Computed values

[LDA] wurtzite-structure AlN with an overall cation-site Sc fraction of 25% and the dopants placed only in every other basal plane, variable-cell relaxation to zero stress, Al₃₆Sc₁₂N₄₈ supercell: vL along c at constant D = 9.30 km s⁻¹
[PBEsol] wurtzite Al0.75Sc0.25N with Gd on 12.5% of the cation sites, stress-free, one quasi-random Al30Sc12Gd6N48 cell: vL along c at constant D = 7.52 km s⁻¹